Computed values

Formula; Symmetry; Theory; L* value; a* value; b* (CIELAB color); CIELAB chroma C*
Nb3V8Pt; R3m; r²SCAN; 83; -1; 4; 5